{"compound": "SnGeTe3", "space_group": "P-31m", "method": "LDA", "formation enthalpy [eV per atom]": -0.1}
{"compound": "La2Ag2Al", "space_group": "Immm", "method": "BEEF-vdW", "average volume per atom [Å3/atom]": 26}
{"compound": "Ga3BNAs3", "space_group": "Amm2", "method": "PET-OMAD-S (machine-learned potential)", "average volume per atom [Å3/atom]": 17}
{"compound": "LaIrSb", "space_group": "P6_3/mmc", "method": "r2SCAN+rVV10", "DOS within ~0.2 eV of E_F [states/eV per atom]": 0.958}
{"compound": "GaAl2BP4", "space_group": "P3m1", "method": "r2SCAN", "calculated band gap [eV]": 1.1}
{"compound": "K2BaSrI6", "space_group": "R3", "method": "r2SCAN", "cell parameter a [Å]": 8.751, "c [Å]": 22.90, "density [g/cc]": 3.492, "average nearest-neighbour interatomic distance [Å]": 3.354, "mean interatomic distance between potassium and its 6 nearest neighbouring atoms [Å]": 3.559}
{"compound": "InGa3Te3S", "space_group": "P3m1", "system": "+2% biaxial strain parallel to (0001)", "method": "r2SCAN+D3(BJ)", "strain energy per atom [meV per atom]": 6.757, "average in-plane stress (σ_xx + σ_yy)/2 (tensile > 0) [GPa]": 1.776}
{"compound": "EuZn3In", "space_group": "I4mm", "method": "WC", "magnetic moment [μ_B/atom]": 1.4}